Computed values

Q: What does r²SCAN give for Cl substituting for Ti at the (113) twin boundary in C54 TiSi$_{2}$ (1.4 solute atoms per nm², with a the shortest axis and c the longest)?
A: The smallest distance between an chlorine atom and any titanium atom is 2.45 Å, the smallest distance between an chlorine atom and any silicon atom is 2.65 Å, the Bader partial charge on the Cl solute is -0.74 e and the change in grain boundary normal expansion with respect to the clean boundary is 0.13 Å.